Computed values

According to HSE06 with spin-orbit coupling, zinc-blende aluminum monophosphide (F-43m) has a topological gap (HSE06) of 0.00 eV.